Calculated properties

[HSE06@PBE] BaCs₂I₆Sn (P4/m), biaxially strained by +0.5% in the (001) plane: theoretical min. direct gap = 2.203 eV